Simulation summary

V_O near an interface of Hf0.5Zr0.5O2/SiO2/Si(001), 1.0 Å into the amorphous SiO2 from interface 4, the lower (001) face of Si against SiO2, at a site bonded to 2 Si | HISS (remark: one site in one model; one charge is only metastable; not converged with the cell's size; the same calculation in HSE06 missed its lab check) | thermodynamic charge-state transition energy (+2/0) from the top of the silicon valence band -0.01 eV
near-interface Si vacancy in Si3N4/Si(111), 0.7 Å into the Si from interface 1, at a site bonded to 1 N + 3 Si | r2SCAN (remark: one site in one model; a nearby site is lower; a lower state of another sort isn't counted; the defect moves or rebonds away from this site; includes a wider rearrangement of the stack; the same calculation in HSE06 missed its lab check) | thermodynamic charge-state transition energy (+1/0) from the top of the silicon valence band 0.09 eV
near-interface Si vacancy in Si2N2O/Si(001), 9.0 Å into the Si from interface 2, at a site bonded to 4 Si | HISS (remark: one site in one model; a nearby site is lower; a lower state of another sort isn't counted; the same calculation in HSE06 missed its lab check) | thermodynamic charge-state transition energy (+2/+1) from the top of the silicon valence band 0.07 eV
Si vacancy with added H near the interface of SiO2 on Si(001) (model 3), 3.4 Å into the Si from interface 1 | r2SCAN (remark: one site in one model; one charge is only metastable; includes a wider rearrangement of the stack; its rebonding leaves an atom further out short of a bond; the same calculation in HSE06 missed its lab check) | thermodynamic charge-state transition energy (+1/0) from the top of the silicon valence band -0.17 eV
interstitial H near the interfaces of the ZrO2/SiO2/Si(001) structure, 1.3 Å into the amorphous SiO2 from interface 1, the upper (001) face of Si against SiO2, bonded to 1 O at charge +1, bonded to 1 Si at charge -1 | HISS (remark: one site in one model; its rebonding leaves an atom further out short of a bond; the same calculation in HSE06 missed its lab check) | thermodynamic charge-state transition energy (+1/0) from the top of the silicon valence band 0.67 eV
H_i in the interfacial region of HfSiO4 on Si(001), 7.9 Å into the Si from interface 2, the lower (001) face of Si against HfSiO4, bonded to 2 Si at charge +1, bonded to 1 Si at charge -1 | r2SCAN (remark: one site in one model; the same calculation in HSE06 missed its lab check) | thermodynamic charge-state transition energy (+1/-1) from the top of the silicon valence band 0.56 eV
C occupying a lattice site of Si with additional H near the interface between a film of HfO2 and its Si(001) substrate, 3.2 Å into the Si from interface 1, the upper (001) face of Si against HfO2 | HSE06 (remark: one site in one model; one charge is only metastable; the passivant doesn't stay bonded at the defect; its depth differs with its charge; this method missed its lab check) | thermodynamic charge-state transition energy (+1/0) from the top of the silicon valence band 1.55 eV
interstitial O near the interface of Si4O5N2 on Si(001), 2.7 Å into the amorphous Si4O5N2 from interface 1, bonded to 1 N + 1 Si at charge 0, bonded to 2 Si at charge -2 | r2SCAN (remark: one site in one model; not converged with the cell's size; the same calculation in HSE06 missed its lab check) | thermodynamic charge-state transition energy (-1/-2) from the top of the silicon valence band 0.34 eV
interfacial O-vacancy–NH complex at the Al2O3/Si(001) heterojunction, 0.2 Å into the amorphous Al2O3 from interface 1, the upper (001) face of Si against Al2O3 | r2SCAN (remark: one site in one model; one charge is only metastable; the passivant doesn't stay bonded at the defect; its rebonding leaves an atom further out short of a bond; the same calculation in HSE06 missed its lab check) | thermodynamic charge-state transition energy (0/-1) from the top of the silicon valence band 1.30 eV | thermodynamic charge-state transition energy (0/-2) from the top of the silicon valence band 1.19 eV | thermodynamic charge-state transition energy (-1/-2) from the top of the silicon valence band 1.07 eV
Si vacancy near the interface of coherently strained Si0.5Ge0.5 on a Si(001) substrate, 7.5 Å into the Si from interface 1, at a site bonded to 4 Si | HSE06 (remark: one site in one model; one charge is only metastable; this method missed its lab check) | thermodynamic charge-state transition energy (+1/0) from the top of the silicon valence band 0.15 eV | E_CBM(Si) − ε(+1/0) 0.97 eV
an O vacancy near the interface of Al2O3/SiO2 on Si(001), 0.9 Å into the amorphous SiO2 from interface 4, the lower (001) face of Si against SiO2, at a site bonded to 2 Si | HSE06 (remark: one site in one model; a metastable level; includes a wider rearrangement of the stack; not converged with the cell's size; this method missed its lab check) | thermodynamic charge-state transition energy (+2/+1) from the top of the silicon valence band 0.32 eV | E_CBM(Si) − ε(+2/+1) 0.81 eV | (+2/+1) charge transition level above the VBM of amorphous Al2O3 3.49 eV | Ec − E(+2/+1), amorphous Al2O3 1.95 eV | (+2/+1) charge transition level above the VBM of amorphous SiO2 3.97 eV | Ec − E(+2/+1), amorphous SiO2 3.50 eV